rhombohedral Co5Si2 (No. 166) was studied in DFT-r2SCAN, where its computed band gap equals 0.0 eV.
La2Mn2Co13Br2 (P321) was studied in DFT-r2SCAN, where its computed band gap equals 0.0 eV.